DFT results

Q: What does revPBE+D3(BJ) give for a two-dimensional crystal of dibismuth tritelluride?
A: The IP is 5.28 eV.

Task: estimate the PBE+D3(BJ) result for InGaZnO4 (R3m) (+1.5% biaxial strain in the (0001) plane, other dimensions held).
Answer: ΔE vs. the undeformed cell 6.173 meV atom⁻¹ and average of the two in-plane principal stresses (tension taken as positive) 5.162 GPa

Q: What does rSCAN give for Cs₂Zn₃N₂Se (P6/mmm) (pressure: 3 GPa)?
A: The calculated direct band gap is 0.871 eV.

Task: estimate the PBEsol result for a two-dimensional crystal of Cu₂TeS₄.
Answer: EA 5.22 eV

Q: What does LDA give for Al₄As₃P (P4̄3m)?
A: The mean atomic volume is 21.7 Å³ per atom.

Task: estimate the PBE result for Zr₂Fe₃Ge (P6₃/mmc).
Answer: mean atomic volume 14.8 Å³ per atom

Task: estimate the MACE-MPA-0 (machine-learned potential) result for SnGe2SeTe2 (P3m1).
Answer: B_0 30 GPa

Task: estimate the SevenNet-l3i5 (machine-learned potential) result for Mn₂Ni₄HgSi (R3̄m).
Answer: G_H 24.33 GPa, aggregate Young's modulus Y (VRH) 65.41 GPa, c11 177.4 GPa, c12 86.14 GPa, c13 43.95 GPa and c33 57.14 GPa